First-principles data

Formula; Symmetry; System; Method; Result
LaFe4P12 (lanthanum iron phosphide); Im-3; (110)-oriented surface, P termination above 2 P and, on the other side, 2 P termination above Fe2P2; DFT-r2SCAN; "mean surface energy 1.61 J/m²; mean tensile surface stress averaged over directions -0.3 N/m"
Zn2Sn2SbAs3; C2; (110) surface, ending in Zn over As and, on the other side, ending in As over Zn; r2SCAN+rVV10; "mean surface energy 0.81 J/m²; mean tensile surface stress averaged over directions 1.2 N/m"
BaAl2O4 (barium aluminum oxide); P212121; (101)-oriented surface, Ba4O4 termination above O and, on the other side, O termination above 2 Al; DFT-r2SCAN; "mean surface energy 1.33 J/m²; filled surface states above valence top 0.75 eV; mean tensile surface stress averaged over directions 0.2 N/m"
intermetallic Y2CoRu3(10-11) surface; R-3m; Ru termination above Y and, on the other side, Y termination above CoRu2; DFT-r2SCAN; "mean surface energy 1.96 J/m²; mean tensile surface stress averaged over directions 3.4 N/m"
Ti2VIr; Ama2; (011) surface, ending in Ti over TiVIr and, on the other side, ending in Ti2Ir over V; DFT-r2SCAN; "mean surface energy 2.52 J/m²; mean tensile surface stress averaged over directions 1.6 N/m"
half-Heusler BiNiY(111) surface; -; Bi termination above Ni and, on the other side, Y termination above Ni; DFT-r2SCAN; "mean surface energy 1.47 J/m²; mean tensile surface stress averaged over directions 1.4 N/m"
K6Na3AlSb4 (potassium sodium aluminum antimonide); P63/mmc; (0001)-oriented surface, a half-occupied layer of K termination above Sb and, on the other side, a half-occupied layer of K termination above Na3AlSb3; r2SCAN+rVV10; "mean surface energy 0.46 J/m²; filled surface states above valence top 0.28 eV; empty surface states below conduction bottom 0.50 eV; mean tensile surface stress averaged over directions 0.1 N/m"
WSe2 (tungsten selenide); P63mc; (0001)-oriented surface, Se termination above W, Se and Se; r2SCAN+rVV10; "mean surface energy 0.18 J/m²; cleavage energy 22.2 meV/Å²; mean tensile surface stress averaged over directions 0.1 N/m"
alpha-Zn3BO7P(11-1) surface; -; Zn termination above O and Zn and, on the other side, B termination above O; DFT-r2SCAN; "mean surface energy 1.25 J/m²; mean tensile surface stress averaged over directions -0.1 N/m"
intermetallic ZrCu(010) surface; Cm; Zr termination above 2 Cu and, on the other side, Zr2Cu2 termination above Zr; DFT-r2SCAN; "mean surface energy 1.87 J/m²; mean tensile surface stress averaged over directions 1.7 N/m"
EuCu4Al8; I4/mmm; (100) surface, ending in Al over Al and 4 Cu and, on the other side, ending in EuAl4 over Al; DFT-r2SCAN; "mean surface energy 1.14 J/m²; mean tensile surface stress averaged over directions 2.0 N/m"
L12 Rh3V(110) surface; -; VRh termination above 2 Rh and, on the other side, 2 Rh termination above VRh; DFT-r2SCAN; "mean surface energy 2.75 J/m²; mean tensile surface stress averaged over directions 2.0 N/m"